Computed values

compound & space group & theory & result \\
\hline
MnTi2GeO6 & R3 & r2SCAN+U & u_rms,∥c(O, 298 K) 0.108 Å; u_rms of O perpendicular to c at 298 K 0.088 Å \\
YAsS3 & Ama2 & r2SCAN+rVV10 & u_rms(Y) along a at 298 K 0.097 Å; b-axis RMS displacement of Y at 298 K 0.110 Å; u_rms,∥c(Y, 298 K) 0.113 Å; u_rms(As) along a at 298 K 0.120 Å; b-axis RMS displacement of As at 298 K 0.113 Å; u_rms,∥c(As, 298 K) 0.141 Å \\
TlErP2Se6 & P2_1 & r2SCAN+rVV10 & u_rms(Tl) along a at 298 K 0.165 Å; b-axis RMS displacement of Tl at 298 K 0.164 Å; u_rms,∥c(Tl, 298 K) 0.157 Å; u_rms(Er) along a at 298 K 0.102 Å; b-axis RMS displacement of Er at 298 K 0.099 Å; u_rms,∥c(Er, 298 K) 0.110 Å \\
Ag3SbSe2S2 & C2 & r2SCAN+rVV10 & u_rms(Ag) along a at 298 K 0.177 Å; b-axis RMS displacement of Ag at 298 K 0.184 Å; u_rms,∥c(Ag, 298 K) 0.163 Å; u_rms(Sb) along a at 298 K 0.115 Å; b-axis RMS displacement of Sb at 298 K 0.120 Å; u_rms,∥c(Sb, 298 K) 0.112 Å \\
palladium(II) disulfate & P2_1/c & DFT (r2SCAN) & u_rms(Pd) along a at 298 K 0.092 Å; b-axis RMS displacement of Pd at 298 K 0.094 Å; u_rms,∥c(Pd, 298 K) 0.096 Å; u_rms(S) along a at 298 K 0.093 Å; b-axis RMS displacement of S at 298 K 0.090 Å; u_rms,∥c(S, 298 K) 0.094 Å \\
CdBeTe2 & Cm & r2SCAN+rVV10 & u_rms(Te) along a at 298 K 0.107 Å; b-axis RMS displacement of Te at 298 K 0.110 Å; u_rms,∥c(Te, 298 K) 0.104 Å \\
CdGeAsP & I212121 & DFT (r2SCAN) & u_rms(As) along a at 298 K 0.094 Å; b-axis RMS displacement of As at 298 K 0.095 Å; u_rms,∥c(As, 298 K) 0.097 Å; u_rms(P) along a at 298 K 0.093 Å; b-axis RMS displacement of P at 298 K 0.092 Å; u_rms,∥c(P, 298 K) 0.099 Å \\
Na3Eu(CO3)3 & Ama2 & DFT (r2SCAN) & u_rms(C) along a at 298 K 0.098 Å; b-axis RMS displacement of C at 298 K 0.097 Å; u_rms,∥c(C, 298 K) 0.096 Å; u_rms(O) along a at 298 K 0.125 Å; b-axis RMS displacement of O at 298 K 0.113 Å; u_rms,∥c(O, 298 K) 0.124 Å \\
MgSiAsP & I2_12_12_1 & DFT (r2SCAN) & u_rms(Mg) along a at 298 K 0.103 Å; b-axis RMS displacement of Mg at 298 K 0.103 Å; u_rms,∥c(Mg, 298 K) 0.122 Å; u_rms(Si) along a at 298 K 0.085 Å; b-axis RMS displacement of Si at 298 K 0.085 Å; u_rms,∥c(Si, 298 K) 0.084 Å \\
silver gallium germanium sulfide & I-4 & DFT (r2SCAN) & u_rms,∥c(Ag, 298 K) 0.154 Å; u_rms of Ag perpendicular to c at 298 K 0.152 Å; u_rms,∥c(Ga, 298 K) 0.105 Å; u_rms of Ga perpendicular to c at 298 K 0.101 Å; u_rms,∥c(Ge, 298 K) 0.094 Å; u_rms of Ge perpendicular to c at 298 K 0.102 Å \\
iodine oxide trifluoride & P2_12_12_1 & r2SCAN+rVV10 & u_rms(F) along a at 298 K 0.169 Å; b-axis RMS displacement of F at 298 K 0.161 Å; u_rms,∥c(F, 298 K) 0.163 Å \\
BaAg2VSeS3 & P1 & DFT (r2SCAN) & u_rms(S) along a at 298 K 0.130 Å; b-axis RMS displacement of S at 298 K 0.125 Å; u_rms,∥c(S, 298 K) 0.133 Å \\
Pd(AsF6)2 & P-1 & r2SCAN+rVV10 & u_rms(F) along a at 298 K 0.145 Å; b-axis RMS displacement of F at 298 K 0.165 Å; u_rms,∥c(F, 298 K) 0.145 Å \\
Zn5Te4S & Imm2 & r2SCAN+rVV10 & u_rms(Zn) along a at 298 K 0.122 Å; b-axis RMS displacement of Zn at 298 K 0.117 Å; u_rms,∥c(Zn, 298 K) 0.121 Å; u_rms(Te) along a at 298 K 0.105 Å; b-axis RMS displacement of Te at 298 K 0.100 Å; u_rms,∥c(Te, 298 K) 0.105 Å \\
AgGaSeS & Cc & DFT (r2SCAN) & u_rms(Ag) along a at 298 K 0.169 Å; b-axis RMS displacement of Ag at 298 K 0.169 Å; u_rms,∥c(Ag, 298 K) 0.173 Å; u_rms(Ga) along a at 298 K 0.109 Å; b-axis RMS displacement of Ga at 298 K 0.109 Å; u_rms,∥c(Ga, 298 K) 0.106 Å \\
Mg2TeSe & Cm & r2SCAN+rVV10 & u_rms(Mg) along a at 298 K 0.133 Å; b-axis RMS displacement of Mg at 298 K 0.134 Å; u_rms,∥c(Mg, 298 K) 0.135 Å; u_rms(Te) along a at 298 K 0.127 Å; b-axis RMS displacement of Te at 298 K 0.128 Å; u_rms,∥c(Te, 298 K) 0.126 Å \\